DFT results

- a-InGaZnO$_4$ at a low density of 5.24 g/cm³, Zn atom (bonded to 4 O; 3.41 Å from the defect) at an O vacancy (charge +2; the missing O was bonded to 1 In, 1 Ga and 1 Zn; nearest metals In at 1.8 Å, Zn at 2.1 Å, Ga at 2.5 Å, Zn at 2.8 Å and Zn at 3.1 Å): r2SCAN (remark: such values missed their lab check; a learned potential made the glass; includes a lasting rearrangement of the glass) quadrupole coupling C_Q of ⁶⁷Zn 41.2 MHz, field-gradient asymmetry η 0.24